Calculated properties

Formula & Case & Functional & Remark & Shortest H–Cu distance between the molecule and the surface (H in the molecule, Cu in the surface) [angstrom] & z(Ru, precursor) − z(top heavy atom, undisturbed layer) [angstrom] & q$_{Bader}$ of the adsorbed molecule [e] \\
\hline
clean (111) surface of copper & bis(ethylcyclopentadienyl)ruthenium adsorbed on a full inhibitor layer of methanethiol (bound by MeSH → CH3S* + ½ H2; 6.1 per nm²), less one molecule per cell,, 1.48 nm² supercell & r²SCAN+rVV10 & the inhibitors move aside, over an unknown barrier & 2.47 & 1.8 & -0.02 \\